Simulation summary

- TaGeSi in C2/c: r²SCAN density 10.12 g/cm³, mean distance to the nearest neighbour 2.567 Å, lattice constant a 4.860 Å, lattice constant b 8.750 Å, lattice constant c 4.976 Å, β of the conventional cell 119.1 °
- WMoRuCo in Pmm2: PBEsol density 13.41 g/cm³, mean distance to the nearest neighbour 2.630 Å, lattice constant a 2.726 Å, lattice constant b 4.319 Å, lattice constant c 4.626 Å, mean distance from the Co site to its 12 nearest neighbours 2.677 Å